Computed values

CdCu2SnTe4 (I-42m), (110) biaxial strain, ε = +1.2% / r²SCAN / total energy per atom referenced to zero strain 2.302 meV/atom / avg. in-plane stress (+ = tension) 1.043 GPa
Y2Zn2Cu (C2/m) / LDA / density of electronic states g(E) within roughly 0.2 eV on either side of the Fermi level 0.723 states/eV per atom
Mo2V3 (R-3m), uniaxially strained by -3% along [11-20] / r²SCAN / average transverse strain 1.175 %
omega-phase Ti / rMS-RPBEl (remark: doubtful: the average over energy may be far from the value at the Fermi level itself, and can even change the other way) / density of electronic states g(E) within roughly 0.2 eV on either side of the Fermi level 0.867 states/eV per atom
Hf6CrOsRu4 (Immm) / r²SCAN / density of electronic states g(E) within roughly 0.4 eV on either side of the Fermi level 0.399 states/eV per atom / spin polarization around the Fermi energy -53.33 % / largest atomic spin magnetic moment 2.128 Bohr magnetons
Pd6Ta7 (R-3m) / LDA (remark: doubtful: it includes the strain energy of another functional's geometry) / formation energy from the elements -0.2 eV/atom
Al3NiRu (P3m1) / rSCAN / V/N 14 Å³/atom
Hf3O8Zr (R-3m), pressure: 5 GPa / MACE-MPA-0+D3(BJ) (machine-learned potential) / V/N 11 Å³/atom